Computed values

According to r²SCAN, Ga on In's site near the interface of amorphous HfO2 on amorphous In2O3 (3.1 Å into the amorphous In2O3 from interface 1) (remark: one site in one model; shallow levels aren't counted) has a stable charge state at the VBM of amorphous In2O3 of 2 e and an equilibrium charge state at E_F = E_C in a-In2O3 of 0.00 e.